ordered CdBr0.25Cl1.75 (space group Pm) by HSE06+D3(BJ) → shear modulus (VRH average) 11.31 GPa, Hill Young's modulus EH 29.31 GPa, maximum zone-centre vibrational frequency of the computational cell 242.2 cm-1, CdBr2–CdCl2 mixing energy (R-3m endmembers as reference) 1.996 meV per atom, Voigt-Reuss-Hill Poisson ratio ν_VRH 0.296
NbRhCo3Ni (space group R3m) by PET-OMat-S (machine-learned potential) → shear modulus (VRH average) 93.19 GPa, Hill Young's modulus EH 243.3 GPa, maximum zone-centre vibrational frequency of the computational cell 374.0 cm-1, NbRhNi4–NbRhCo4 mixing energy (F-43m endmembers as reference) 10.07 meV per atom, Voigt-Reuss-Hill Poisson ratio ν_VRH 0.305, speed of sound (longitudinal, polycrystalline) 5.886 km/s
SnSiGe5C (space group Pm) by PET-MAD-S 1.6 (machine-learned potential) → shear modulus (VRH average) 45.69 GPa, Hill Young's modulus EH 113.6 GPa, maximum zone-centre vibrational frequency of the computational cell 613.1 cm-1, SnSi6C–SnGe6C mixing energy (Pm endmembers as reference) 9.666 meV per atom, Voigt-Reuss-Hill Poisson ratio ν_VRH 0.243, empirical-model Hv 6.899 GPa
ZnAsSe2S (space group P-1) by rVV10 → shear modulus (VRH average) 13.42 GPa, Hill Young's modulus EH 35.35 GPa, Voigt-Reuss-Hill Poisson ratio ν_VRH 0.318
Nb6NiAu (space group Pm-3) by SevenNet-l3i5 (machine-learned potential) → shear modulus (VRH average) 46.99 GPa, Hill Young's modulus EH 130.2 GPa, elastic stiffness constant C11 291.9 GPa, elastic stiffness constant C12 139.0 GPa, elastic stiffness constant C44 33.55 GPa, Voigt-Reuss-Hill Poisson ratio ν_VRH 0.386
RbCsPdC2 (space group P3m1) by DFT (PBEsol) → shear modulus (VRH average) 13.49 GPa, Hill Young's modulus EH 35.74 GPa, elastic stiffness constant C11 33.86 GPa, elastic stiffness constant C12 18.08 GPa, elastic stiffness constant C13 11.26 GPa
ordered Ag2SnSTe1.5Se0.5 (space group P1) by PET-OMat-S (machine-learned potential) → shear modulus (VRH average) 11.67 GPa, Hill Young's modulus EH 31.87 GPa, maximum zone-centre vibrational frequency of the computational cell 266.1 cm-1, Ag2SnSSe2–Ag2SnSTe2 mixing energy (Cmc21 endmembers as reference) 2.172 meV per atom, Voigt-Reuss-Hill Poisson ratio ν_VRH 0.365, speed of sound (longitudinal, polycrystalline) 3.162 km/s
AgHg2InSe2S2 (space group Fmm2) by DFT (PBEsol) → shear modulus (VRH average) 14.88 GPa, Hill Young's modulus EH 41.04 GPa, maximum zone-centre vibrational frequency of the computational cell 286.0 cm-1, AgHg2InS4–AgHg2InSe4 mixing energy (I-42m endmembers as reference) 4.008 meV per atom, Voigt-Reuss-Hill Poisson ratio ν_VRH 0.379, speed of sound (longitudinal, polycrystalline) 3.379 km/s
fluorite-type BaBr2 (space group Fm-3m) by DFT (PBEsol) → shear modulus (VRH average) 10.33 GPa, Hill Young's modulus EH 27.62 GPa, elastic stiffness constant C11 48.85 GPa, elastic stiffness constant C12 17.95 GPa, elastic stiffness constant C44 7.84 GPa
LaAuZn2 (space group R3m) by MACE-MPA-0 (machine-learned potential) → shear modulus (VRH average) 20.58 GPa, Hill Young's modulus EH 55.16 GPa, elastic stiffness constant C11 89.85 GPa, elastic stiffness constant C12 40.39 GPa, elastic stiffness constant C13 46.24 GPa, elastic stiffness constant C33 72.68 GPa
V3PtN (space group Pmmm) by MACE-MPA-0 (machine-learned potential) → shear modulus (VRH average) 67.57 GPa, Hill Young's modulus EH 181.6 GPa, Voigt-Reuss-Hill Poisson ratio ν_VRH 0.344, speed of sound (longitudinal, polycrystalline) 5.374 km/s, transverse elastic wave velocity in the polycrystal 2.620 km/s, Debye temperature ΘD from the average sound velocity 380.5 K
NiAs2 (space group C2/c) by DFT-LDA → shear modulus (VRH average) 53.67 GPa, Hill Young's modulus EH 136.2 GPa, Voigt-Reuss-Hill Poisson ratio ν_VRH 0.269, speed of sound (longitudinal, polycrystalline) 4.955 km/s, transverse elastic wave velocity in the polycrystal 2.785 km/s
MgWF6 (space group Fm-3m) by DFT (PBEsol) → shear modulus (VRH average) 32.79 GPa, Hill Young's modulus EH 86.70 GPa, elastic stiffness constant C11 200.0 GPa, elastic stiffness constant C12 21.75 GPa, elastic stiffness constant C44 14.20 GPa, Voigt-Reuss-Hill Poisson ratio ν_VRH 0.322
ordered PbSnSeTe0.5S0.5 (space group Cm) by MACE-MPA-0 (machine-learned potential) → shear modulus (VRH average) 13.08 GPa, Hill Young's modulus EH 34.11 GPa, maximum zone-centre vibrational frequency of the computational cell 159.4 cm-1, PbSnSeTe–PbSnSeS mixing energy (C2/m endmembers as reference) 4.677 meV per atom, Voigt-Reuss-Hill Poisson ratio ν_VRH 0.304, speed of sound (longitudinal, polycrystalline) 2.626 km/s
ordered HgSe0.25Te0.75 (space group P-4m2) by PET-MAD-S 1.6 (machine-learned potential) → shear modulus (VRH average) 10.94 GPa, Hill Young's modulus EH 30.06 GPa, elastic stiffness constant C11 60.08 GPa, elastic stiffness constant C12 22.91 GPa, elastic stiffness constant C13 36.18 GPa, elastic stiffness constant C33 48.08 GPa
RbCa2O6I (space group R-3) by DFT (PBEsol) → shear modulus (VRH average) 34.74 GPa, Hill Young's modulus EH 88.60 GPa, elastic stiffness constant C11 125.9 GPa, elastic stiffness constant C12 52.19 GPa, elastic stiffness constant C13 27.93 GPa, elastic stiffness constant C33 125.3 GPa
Y3RhZn2 (space group P4/mmm) by PET-OMat-S (machine-learned potential) → shear modulus (VRH average) 25.91 GPa, Hill Young's modulus EH 69.23 GPa, elastic stiffness constant C11 95.51 GPa, elastic stiffness constant C12 58.43 GPa, elastic stiffness constant C13 57.22 GPa, elastic stiffness constant C33 95.58 GPa
MgYAuGa (space group F-43m) by MACE-MPA-0 (machine-learned potential) → shear modulus (VRH average) 27.43 GPa, Hill Young's modulus EH 73.10 GPa, elastic stiffness constant C11 99.27 GPa, elastic stiffness constant C12 59.30 GPa, elastic stiffness constant C44 33.91 GPa, Voigt-Reuss-Hill Poisson ratio ν_VRH 0.332
MgBi2HfO6 (space group R3) by DFT (PBEsol) → shear modulus (VRH average) 45.75 GPa, Hill Young's modulus EH 119.4 GPa, elastic stiffness constant C11 199.7 GPa, elastic stiffness constant C12 109.0 GPa, elastic stiffness constant C13 50.05 GPa
WRu4Al3 (space group Pmmm) by SevenNet-0 (machine-learned potential) → shear modulus (VRH average) 56.64 GPa, Hill Young's modulus EH 157.7 GPa, Voigt-Reuss-Hill Poisson ratio ν_VRH 0.392, speed of sound (longitudinal, polycrystalline) 5.680 km/s, transverse elastic wave velocity in the polycrystal 2.392 km/s, Debye temperature ΘD from the average sound velocity 333.9 K
ordered Cs0.5Rb0.5Li2As0.5P0.5 (space group Pmm2) by PET-MAD-S 1.6+D3(BJ) (machine-learned potential) → shear modulus (VRH average) 14.97 GPa, Hill Young's modulus EH 36.44 GPa, maximum zone-centre vibrational frequency of the computational cell 479.2 cm-1, CsRbLi4As2–CsRbLi4P2 mixing energy (Pmm2 endmembers as reference) 1.669 meV per atom, Voigt-Reuss-Hill Poisson ratio ν_VRH 0.217, speed of sound (longitudinal, polycrystalline) 3.713 km/s
GaAlAsSb (space group R3m) by PET-OMat-S (machine-learned potential) → shear modulus (VRH average) 31.46 GPa, Hill Young's modulus EH 78.54 GPa, elastic stiffness constant C11 95.93 GPa, elastic stiffness constant C12 29.76 GPa, elastic stiffness constant C13 26.79 GPa, elastic stiffness constant C33 109.7 GPa
LiScSnPbO6 (space group R3) by DFT (PBEsol) → shear modulus (VRH average) 60.45 GPa, Hill Young's modulus EH 155.0 GPa, elastic stiffness constant C11 218.4 GPa, elastic stiffness constant C12 93.83 GPa, elastic stiffness constant C13 71.57 GPa, elastic stiffness constant C33 170.6 GPa
ordered MgZr0.5Ti1.5O5 (space group Cm) by DFT (PBEsol) → shear modulus (VRH average) 68.36 GPa, Hill Young's modulus EH 180.1 GPa, maximum zone-centre vibrational frequency of the computational cell 762.7 cm-1, MgTi2O5–MgZr2O5 mixing energy (Cmcm endmembers as reference) 15.24 meV per atom, Voigt-Reuss-Hill Poisson ratio ν_VRH 0.317, speed of sound (longitudinal, polycrystalline) 8.096 km/s